First-principles data

## MgGeN2 in I-42d, tetragonal
DFT (r2SCAN) results
density: 4.43 g/cm³
energy above competing phases: 27 meV/atom
cohesive energy: 4.50 eV/atom
experiment: MgGeN2 (Pna21): density 4.41 g/cm³ (X-ray density, X-ray powder diffraction)

## SnAuSb in P6_3/mmc, hexagonal
DFT (r2SCAN) results
density: 9.71 g/cm³
energy above competing phases: 64 meV/atom
cohesive energy: 3.13 eV/atom
states at Fermi level: 0.39 per eV per atom